DFT results

At the MS-PBEl level, the (11-20) surface of Mg2NiO3 (P-3m1) (8.9 Å film) shows a largest spin moment on one atom of 1.647 μB.
According to DFT-PBEsol, the (010) surface of Ag5In2Sn2 (P-1) (10.1 Å film) (remark: doubtful) has a density of states within about 0.2 eV of the Fermi level of 0.273 states/eV per atom.
At the DFT-HSE06 level, AgSr4(101) surface (I4/m) (11.2 Å thick layer) (remark: doubtful: it includes the strain energy of another functional's geometry) shows a surface energy of 0.45 J/m².
According to DFT-r2SCAN, AsCuIn2S2 (I-4m2) has a lattice constant a of 4.102 Å, a lattice constant c of 16.80 Å, a density of 5.079 g/cm³, a mean distance to the nearest neighbour of 2.446 Å and a shortest distance between two atoms of 2.344 Å.